At the r2SCAN on r2SCAN+rVV10 geometries level, V-substituted 2H-MoTe2 (P63/mmc, 3.12% of Mo replaced, N_V = 4.1×10²⁰ cm⁻³) (bulk layered structure, periodically repeated neutral impurities, r2SCAN+rVV10 lattice of the pure host, spin-orbit coupling not included) (remark: the same calculation in HSE06 missed its lab check; the mass is rough, as the band is strongly mixed; the sampled k-points may miss some valleys) shows a hole optical effective mass of 1.37 m0 and a plasma energy Ep without background dielectric screening of 0.639 eV.
At the r²SCAN level, Zn-doped AlP (F-43m, 6.25% of Al sites substituted, 1.5×10²¹ cm⁻³) (periodic charge-neutral doping, pristine r2SCAN lattice constants, SOC not included) (remark: the same calculation in HSE06 missed its lab check) shows a hole optical effective mass of 0.665 m0 and a plasma energy Ep without background dielectric screening of 1.78 eV.
According to LAK on r2SCAN geometries, Ge-substituted AlSb (F-43m, 1.56% Ge occupancy on the Sb site, 2.7×10²⁰ cm⁻³) (periodic dopant array, charge state q = 0, cell fixed to the undoped r2SCAN+rVV10 lattice, no SOC) (remark: the same calculation in HSE06 missed its lab check) has a hole optical effective mass of 0.412 m0 and a plasma energy Ep without background dielectric screening of 0.947 eV.
At the TASK on r2SCAN geometries level, GaAlAs2 (P-4m2) with Mg on 3.12% of the Ga sites (3.4×10²⁰ cm⁻³) (ordered alloy, periodic array of neutral dopants, at the undoped r2SCAN lattice, no spin-orbit coupling) (remark: the same calculation in HSE06 missed its lab check) shows a hole optical effective mass of 0.493 m0 and a plasma energy Ep without background dielectric screening of 0.978 eV.
According to LAK on r2SCAN+rVV10 geometries, 2H-MoSe2 (P63/mmc) with a substitutional P_Se density of 3.2×10²⁰ cm⁻³ (1% of the Se sublattice) (bulk layered structure, periodically repeated neutral impurities, r2SCAN+rVV10 lattice of the pure host, spin-orbit coupling not included) (remark: the same calculation in HSE06 missed its lab check; the mass is rough, as the band is strongly mixed) has a hole optical effective mass of 1.05 m0 and a plasma energy Ep without background dielectric screening of 0.651 eV.
According to HSE06 on r2SCAN geometries, the 3C polytype of SiC (F-43m) in which boron substitutes for 1.56% of the silicon atoms (7.6×10²⁰ dopants per cm³) (periodic charge-neutral doping, pristine r2SCAN lattice constants, SOC not included) (remark: this method missed its lab check) has a hole optical effective mass of 0.682 m0 and a plasma energy Ep without background dielectric screening of 1.24 eV.
According to TASK on r2SCAN geometries, AlSb (F-43m) with Si on 3.12% of the Sb sites (5.4×10²⁰ cm⁻³) (periodic array of neutral dopants, at the undoped r2SCAN+rVV10 lattice, no spin-orbit coupling) (remark: the same calculation in HSE06 missed its lab check) has a hole optical effective mass of 0.412 m0 and a plasma energy Ep without background dielectric screening of 1.34 eV.